{"compound": "SmCuSi", "space_group": "P63/mmc", "method": "r²SCAN", "5d-projected local density of states at the Fermi level per eV per samarium atom": 0.89, "3d-projected local density of states at the Fermi level per eV per copper atom": 0.078, "3p-projected local density of states at the Fermi level per eV per silicon atom": 0.20}
{"compound": "ScRhO3", "space_group": "Pnma", "method": "r²SCAN", "minimum Rh–O interatomic distance [Å]": 2.02, "minimum Sc–O interatomic distance [Å]": 2.08}